Ta₂Ir₅RuSi₄ (I4/mmm, No. 139) by r²SCAN -> D_calc 15.44 g/cm³, ⟨d_NN⟩ 2.544 Å, a 4.045 Å, cell length c 20.19 Å, average nearest-neighbor distance around Ru (CN = 13) 2.676 Å, average nearest-neighbor distance around Ir (CN = 13) 2.745 Å
NbMo₂N₃ (P6₃22, No. 182) by r²SCAN -> D_calc 8.828 g/cm³, ⟨d_NN⟩ 2.189 Å, a 4.985 Å, cell length c 5.714 Å, average nearest-neighbor distance around Mo (CN = 6) 2.190 Å, average nearest-neighbor distance around Nb (CN = 6) 2.193 Å
Zn3Hg2Se2Te3 (Cm) by HSE -> D_calc 6.514 g/cm³, ⟨d_NN⟩ 2.585 Å, a 14.37 Å, length of lattice vector b 4.353 Å, cell length c 10.61 Å, β angle of the conventional unit cell 119.1 degrees
KCuSiC (P4mm) by HSE -> D_calc 2.029 g/cm³, ⟨d_NN⟩ 2.088 Å, mean nearest-neighbour distance of C 1.655 Å, mean nearest-neighbour distance of Si 1.655 Å